Calculated properties

Compound; Space group; Case; Functional; Phonon frequency below which 50% of the heat is carried [cm⁻¹]; Phonon frequency below which 90% of the heat is carried [cm⁻¹]
orthorhombic Nb1 O6 Ta1 Zn1; P21212, no. 18; 600 K; r2SCAN; 61; 287
orthorhombic As1 Cd1 Sb1 Sn1; I212121, no. 24; 600 K; r2SCAN+rVV10; 25; 83
trigonal Ca1 O6 Si1 Te1; P312, no. 149; 300 K; r2SCAN; 101; 186
Mg6CdZnO8; P4/mmm; at 600 K; r2SCAN; 75; 318
monoclinic Ba3 La1 S4; P2/c, no. 13; 600 K; r2SCAN+rVV10; 49; 70
La3Y2Ga3O12; Ia-3d; at 600 K; r2SCAN; 43; 131
rhombohedral F6 Fe1 Rh1; R-3, no. 148; 600 K; r2SCAN+U; 73; 192
LaCuZnP2; P3m1; at 600 K; r2SCAN; 59; 100
monoclinic Mg1 O3 Zn2; Cc, no. 9; 600 K; r2SCAN; 69; 129
Bi2NiMnO6; C2/c; at 300 K; r2SCAN+U; 43; 203
monoclinic Ag2 Ge1 O6 Sc2; C2/m, no. 12; 300 K; r2SCAN; 70; 202
CoMn2Ti2S8; C2/m; at 600 K; r2SCAN; 62; 148
fluorite-type BaCl2; -; 300 K; r2SCAN+rVV10; 42; 136
tetragonal La4 N5 Y1; I4, no. 79; 300 K; r2SCAN; 72; 262
tetragonal Hf5 Te4; I4/m, no. 87; 300 K; r2SCAN; 40; 106
tetragonal Ge1 Mg2 S4; I-42m, no. 121; 600 K; r2SCAN; 52; 155